Computed values

According to PET-OMat corrected by r2SCAN, by classical dynamics, Cr₃MnNa₃S₈ [R3̄m] has an Arrhenius activation energy of sodium diffusivity with 2% of sodium sites unoccupied from MD simulations using a DFT-corrected machine-learning potential of 0.58 eV, a base-10 logarithm of the sodium tracer diffusivity D* (or its upper bound) at 600 K and 2% vacancies on the Na sublattice, by MD using a DFT-corrected machine-learning potential of -7.08 cm²/s and a log Na-ion conductivity (or upper bound) at 600 K with 2% Na vacancies of -2.35 log₁₀ of S/cm.